Computed values

gaseous CH4, name: methane by binary-encounter-Bethe (BEB) theory on Hartree-Fock orbitals with an ωB97M-V threshold → peak total electron-impact ionization cross section 3.57 Å²
gaseous MoOF2, name: difluorooxomolybdenum by binary-encounter-Bethe (BEB) theory on Hartree-Fock orbitals with an ωB97M-V threshold (remark: not checked against measurements; Hartree-Fock's electronic state may differ from DFT's) → peak total electron-impact ionization cross section 6.88 Å², electron energy at the peak of the ionization cross section 109 eV
gaseous cod, name: 1,5-cyclooctadiene by binary-encounter-Bethe (BEB) theory on Hartree-Fock orbitals with an ωB97M-V threshold → peak total electron-impact ionization cross section 19.0 Å²
gaseous As(iPr)Cl2, name: dichloro(isopropyl)arsine by binary-encounter-Bethe (BEB) theory on Hartree-Fock orbitals with an ωB97M-V threshold (remark: not checked against measurements) → peak total electron-impact ionization cross section 17.4 Å², electron energy at the peak of the ionization cross section 71 eV
gaseous FeBr2, name: iron dibromide by binary-encounter-Bethe (BEB) theory on Hartree-Fock orbitals with an ωB97M-V threshold (remark: not checked against measurements; Hartree-Fock's electronic state may differ from DFT's) → peak total electron-impact ionization cross section 11.0 Å², electron energy at the peak of the ionization cross section 64 eV
gaseous SiMe(OH), name: hydroxo(methyl)silicon by binary-encounter-Bethe (BEB) theory on Hartree-Fock orbitals with an ωB97M-V threshold (remark: not checked against measurements) → peak total electron-impact ionization cross section 8.10 Å², electron energy at the peak of the ionization cross section 70 eV
gaseous Ta(SH)2, name: bis(sulfanyl)tantalum by binary-encounter-Bethe (BEB) theory on Hartree-Fock orbitals with an ωB97M-V threshold (remark: not checked against measurements; Hartree-Fock's electronic state may differ from DFT's; a ground state's spin is unsure) → peak total electron-impact ionization cross section 13.2 Å², electron energy at the peak of the ionization cross section 60 eV
gaseous MoMeF2, name: difluoro(methyl)molybdenum by binary-encounter-Bethe (BEB) theory on Hartree-Fock orbitals with an ωB97M-V threshold (remark: not checked against measurements; Hartree-Fock's electronic state may differ from DFT's) → peak total electron-impact ionization cross section 9.01 Å², electron energy at the peak of the ionization cross section 92 eV
gaseous TiF(OH), name: fluoro(hydroxo)titanium by binary-encounter-Bethe (BEB) theory on Hartree-Fock orbitals with an ωB97M-V threshold (remark: not checked against measurements; Hartree-Fock's electronic state may differ from DFT's) → peak total electron-impact ionization cross section 6.23 Å², electron energy at the peak of the ionization cross section 97 eV
gaseous NbBr3, name: niobium tribromide by binary-encounter-Bethe (BEB) theory on Hartree-Fock orbitals with an ωB97M-V threshold (remark: not checked against measurements; Hartree-Fock's electronic state may differ from DFT's) → peak total electron-impact ionization cross section 15.7 Å², electron energy at the peak of the ionization cross section 64 eV
gaseous SrI, name: strontium monoiodide by binary-encounter-Bethe (BEB) theory on Hartree-Fock orbitals with an ωB97M-V threshold (remark: not checked against measurements) → peak total electron-impact ionization cross section 12.0 Å², electron energy at the peak of the ionization cross section 38 eV
gaseous ZnMe2(OMe2), name: (dimethyl ether)dimethylzinc by binary-encounter-Bethe (BEB) theory on Hartree-Fock orbitals with an ωB97M-V threshold (remark: not checked against measurements) → peak total electron-impact ionization cross section 16.2 Å², electron energy at the peak of the ionization cross section 80 eV